DFT results

Calculations on Ga3AlBN5 (R3m) with r2SCAN meta-GGA yield a formation enthalpy of -0.74 eV/atom.
Calculations on PtCo3Ga4 (R3) with r2SCAN meta-GGA yield a calculated density of 10.35 g/cm³, an average nearest-neighbor distance of 2.406 Å, a unit-cell parameter a of 6.660 Å, a cell length c of 8.150 Å and a mean Co-site bond distance (CN = 13) of 2.689 Å.
With DFT (PBEsol), we obtain for NaCl-type YSe (remark: without LO-TO splitting) a highest phonon wavenumber at q = 0 (without LO–TO splitting) of 213 cm⁻¹.
Calculations on LaCoGe (P4/nmm) (AFM, alternating (001) planes) with DFT (PBEsol) yield a net magnetic moment μ of 0.00 μB/atom.
With PET-OMat-S (machine-learned potential), we obtain for TaMnCu6 (P4/mmm) (remark: doubtful: the cell is unstable against strain in DFT) a single-crystal elastic constant C11 of 132.4 GPa, a single-crystal elastic constant C12 of 142.7 GPa, a single-crystal elastic constant C13 of 109.6 GPa, a single-crystal elastic constant C33 of 186.4 GPa and a single-crystal elastic constant C44 of 79.07 GPa.
Calculations on Mn3Sn (Fm-3m) with PBEsol+SOC (remark: not the ground state) yield a net magnetic moment μ of 1.73 μB/atom.
With optB88-vdW, we obtain for C22H10Cl4N2 (P-1) (under an applied pressure of 3 GPa) (remark: doubtful) a hole eff. mass (directional harmonic avg.) of 1.837 m₀.
Calculations on LaSn (Pm-3m) with MACE-MPA-0 (machine-learned potential) yield a volume per atom of 31.6 Å3/atom.
With PET-OMat-S (machine-learned potential), we obtain for Nb2MoAl12 (Cm) (+0.5% uniaxial strain along [010]) a volume per atom of 16.8 Å3/atom.
With PET-OMAD-S (machine-learned potential), we obtain for Zr2CuAsP (P3m1) a volume per atom of 16.8 Å3/atom.
Calculations on MgSnSe2 (P-6m2) with DFT (PBEsol) yield a formation enthalpy of -0.68 eV/atom.
With DFT (PBEsol), we obtain for K3Ag2AuAs2 (C2/m) (+2.4% biaxial strain in the (001) plane) (remark: doubtful) an electron band mass of 0.29 m₀.